Computed values

crystal, space group, case, functional, result, experimental value
D022 Al₃Nb, "I4/mmm, No. 139", +3.6% strain applied along the [001] axis, PBEsol, unit cell dimension a 3.807 Å; c-axis lattice parameter 8.875 Å; crystal density 4.489 g/cm^3; mean nearest-neighbor separation 2.692 Å; distance from niobium to the closest atom in its first coordination shell 2.692 Å; maximum distance from Nb to its first-shell neighbors 2.923 Å, "unstrained Al3Nb (DO22, I4/mmm): density = 4.5 g/cm³ (approximate); unstrained Al3Nb (I4/mmm): a = 3.841, c = 8.641 Å"
In8P7As, Fmm2, +2% biaxial strain in the (001) plane, PBEsol, E_strained − E_unstrained 5.331 meV/atom; ⟨σ∥⟩ (tension positive) 1.628 GPa, -